Crystal & Case & Theory & Remark & Lower bound on the base-10 logarithm of the uptake rate on Cu(111) relative to SiO₂ at 150 °C & Upper estimate of log10 of the uptake rate on Cu(111) relative to SiO₂ at 150 °C \\
\hline
bare Cu(111) versus amorphous SiO2 with 4.1 OH per nm² & initial uptake of (cyclopentadienyl)tris(dimethylamido)hafnium after the inhibitor pivalic acid (100 Pa; a layer with a one-molecule gap in each cell wherever it stays), precursor at 10 Pa & transition-state theory on optB88-vdW//r²SCAN+rVV10 (no better than guessing on published processes) & r2SCAN+rVV10 missed its lab check on sticking probabilities; first steps on ideal surfaces, not a film's selectivity; one patch of a glass that a learned potential made; the limits are for a further step that takes 1 s or no time; the slab has a lower form; this approach missed its lab check on selectivity; uptake on Cu(111) is rough; uptake on SiO2 is rough & -10.0 & 0.0 \\